First-principles data

the aqueous cleavage of the Si-O bond of Si(C(CH3)3)(CH3)2-OSiH3 (a cluster model of a silylated oxide or low-k film) by H3PO4 (3 further explicit waters, etchant at 1 mol/L, direct path with no adduct) was studied in ωB97M-V/C-PCM//B3LYP-D4 (remark: this method missed its lab check), where its Gibbs energy barrier at 25 °C (largest rise from the reactants or any minimum reached first) equals 136.5 kJ/mol and its log10 of the Eyring rate per bond in s⁻¹ (25 °C, 1 mol/L of etchant) equals -11.1.

Within PBE0-D3(BJ)/SMD//B3LYP-D4, the wet-etch step in which HF in water breaks the Si-Ge bond of the SiGe cluster model Si(GeH3)(OH)2-GeH3 (no further explicit waters, etchant at 1 mol/L, an alternative to the lowest path found, dissociative path) (remark: this method missed its lab check; ωB97M-V's barriers for Ge and SiGe are far above those from measured etch rates) is found to have a Gibbs energy barrier at 25 °C (largest rise from the reactants or any minimum reached first) of 162.4 kJ/mol.

Within PBE0-D3(BJ)/SMD//B3LYP-D4, Si–N bond cleavage by H3PO4 together with H3O⁺ in the silicon nitride cluster model Si(NHSiH3)2(OH)-NHSiH3 in aqueous solution (3 additional explicit water molecules, 1 M preassociated etchant, alternative associative pathway, not the lowest path found) (remark: this method missed its lab check; ωB97M-V's Si-N barriers are far below those from measured etch rates) is found to have a Gibbs energy barrier at 25 °C (largest rise from the reactants or any minimum reached first) of 49.1 kJ/mol.

Si(OH)3–CH3 + F⁻(aq) (Si–C cleavage, low-k OSG cluster model) (dissociative alternative pathway (not the lowest found), 4 added explicit waters, etchant concentration 1 M) was studied in PBE0-D3(BJ)/SMD//B3LYP-D4 (remark: this method missed its lab check; rough, as a constrained structure stands in for a saddle), where its Gibbs energy barrier at 25 °C (largest rise from the reactants or any minimum reached first) equals 186.5 kJ/mol.